DFT results

According to r2SCAN, neutral Y(Ru) in KYRuH₆ (F-43m) (72-atom cell) has a total spin moment ms of the cell of 1 μ_B.

At the r2SCAN level, neutral Hf(Ir) in HfTiFeIr (F-43m) (32-atom cell) (remark: doubtful: a reported test of magnetic order or of stability may not show what is said of it) shows a total spin moment ms of the cell of 8.282 μ_B.

At the PBEsol level, In(Zn) (site 2 of 2) in ScZn₂BiO₆ (R3) (1 in 8) (remark: doubtful) shows a total spin moment ms of the cell of 0.313 μ_B and a largest atomic spin magnetic moment of 0.015 μ_B.

According to r2SCAN, neutral V(F) in PbCo₂F₆ (P-31m) (27-atom cell) has a total spin moment ms of the cell of 17 μ_B and a largest atomic spin magnetic moment of 2.766 μ_B.